Simulation summary

formula & space group & system & functional & remark & result \\
\hline
AlCu & C2/m & F at a vacancy of Cu near Cu on Al's site, in place of one Al atom on the 2d site, with β = 125° & PBEsol + defect scattering theory & not checked against measurements; another form has nearly the same energy & residual resistivity in the dilute limit (averaged over directions) 19.6 μΩ cm per at.% \\
LuSi (lutetium monosilicide) & Cmcm & complex of an interstitial carbon atom and a missing lutetium atom ($\mathrm{C_{i}}$–$\mathrm{V_{Lu}}$), in a hole beside the vacant site & RPBE + defect scattering theory & not checked against measurements; probably only metastable against splitting into two defects & residual resistivity in the dilute limit (averaged over directions) 76.4 μΩ cm per at.% \\
Hf2Si & I4/mcm & interstitial O next to a vacancy of Hf & PBEsol + defect scattering theory & not checked against measurements & residual resistivity in the dilute limit (averaged over directions) 82.9 μΩ cm per at.% \\
AuAl2 & Fm-3m & interstitial Cl, having pushed one Au off its site & RPBE + defect scattering theory & not checked against measurements; less reliable, as a host atom has left its site; spin-orbit coupling would change it & residual resistivity in the dilute limit 18.9 μΩ cm per at.% \\
Al$_{3}$Nb (niobium trialuminide) & I4/mmm & complex of an interstitial nitrogen atom and a missing niobium atom ($\mathrm{N_{i}}$–$\mathrm{V_{Nb}}$), Strukturbericht D0_22 & RPBE + defect scattering theory & not checked against measurements; only the initial slope, as a whole at.% may add far less & residual resistivity in the dilute limit (averaged over directions) 138 μΩ cm per at.% \\
Al$_{8}$Mo$_{3}$ & C2/m & complex of an interstitial oxygen atom and a missing aluminum atom ($\mathrm{O_{i}}$–$\mathrm{V_{Al}}$), V_Al on Wyckoff 4i with nearest neighbor Al at 2.68 Å, β = 101° & r2SCAN + defect scattering theory & not checked against measurements; only the initial slope, as a whole at.% may add far less; may not be converged with the cell's size & residual resistivity in the dilute limit (averaged over directions) 2270 μΩ cm per at.%; residual resistivity in the dilute limit (along a) 1410 μΩ cm per at.%; residual resistivity in the dilute limit (along b) 3740 μΩ cm per at.%; residual resistivity in the dilute limit (along c) 1830 μΩ cm per at.% \\
Zr4Al3 & P6/mmm & added Zr atom, having taken the site of one Al, which it pushed off & PBEsol + defect scattering theory & not checked against measurements; less reliable, as a host atom has left its site & residual resistivity in the dilute limit (averaged over directions) 80.6 μΩ cm per at.% \\
Al$_{3}$Sc (scandium trialuminide) & Pm-3m & one extra Sc atom, kick-out configuration on an Al site & RPBE + defect scattering theory & not checked against measurements; less reliable, as a host atom has left its site & residual resistivity in the dilute limit 26.3 μΩ cm per at.% \\
NiSi$_{2}$ (nickel disilicide) & Fm-3m & one extra Si atom, kick-out configuration on an Ni site & r2SCAN + defect scattering theory & not checked against measurements; the real crystal may never be dilute in its defects; less reliable, as a host atom has left its site; another form may be the real one & residual resistivity in the dilute limit 26.3 μΩ cm per at.% \\